Calculated properties

| Crystal | Case | Method | Remark | ΔS of reaction at 1 bar and 298 K [J/(mol K)] | Reaction zero-point energy change ΔE<sub>ZPE</sub> [kJ mol⁻¹] |
|---|---|---|---|---|---|
| gas-phase reaction MoCl5 + Si(NH2)4 → Mo(NH2)Cl4 + SiCl(NH2)3 | second reactant: a molecular model of an amino group; surface modeled: silicon nitride | ωB97X-D3(BJ) | - | 14.3 | 0.0 |
| ligand-exchange pathway from Ga(CH<sub>3</sub>)<sub>3</sub> + AlH<sub>3</sub> to GaH(CH<sub>3</sub>)<sub>2</sub> + AlH<sub>2</sub>(CH<sub>3</sub>) in the gas phase | - | ωB97X-D3(BJ) | - | 24.0 | 1.5 |
| gas-phase reaction RuCp2 + Si(CH3)(OSiH3)3 → Ru(CH3)Cp + Si(OSiH3)3(cyclo[CHCHCHCHCH]) | second reactant: a molecular model of a methyl; surface modeled: a low-k organosilicate | ωB97X-D3(BJ) | - | 48.8 | -10.2 |
| ligand-exchange pathway from NbF<sub>5</sub> + Al(CH<sub>3</sub>)<sub>2</sub>Cl to NbClF<sub>4</sub> + Al(CH<sub>3</sub>)<sub>2</sub>F in the gas phase | - | ωB97X-D3(BJ) | - | 10.4 | -0.2 |
| the gas-phase reaction MoOCl4 + Si(OH)(CH3)(OSiH3)2 → MoO(OSi(CH3)(OSiH3)2)Cl3 + HCl | second reactant: a molecular model of a silanol beside a methyl; surface modeled: a low-k organosilicate | ωB97X-D3(BJ) | the new group bends back onto the metal, which a surface may not allow | -64.2 | -6.2 |
| gas-phase metathesis of RhCl(PF3)2 with SiH3N(CH3)2 to form Rh(N(CH3)2)(PF3)2 and SiH3Cl | - | ωB97X-D3(BJ) | - | -19.4 | -1.8 |
| the gas-phase reaction Ru(cyclo[CHCHCHCHN])(EtCp) + Si(NH2)4 → Ru(NHSi(NH2)3)(EtCp) + cyclo[CHCHCHCHNH] | second reactant: a molecular model of an amino group; surface modeled: silicon nitride | ωB97X-D3(BJ) | the new group bends back onto the metal, which a surface may not allow | 19.2 | 0.9 |
| protonolysis reaction HfCl<sub>4</sub>(g) + HCOOH(g) → Hf(HCOO)Cl<sub>3</sub>(g) + HCl(g) | - | ωB97X-D3(BJ) | - | -8.8 | -11.6 |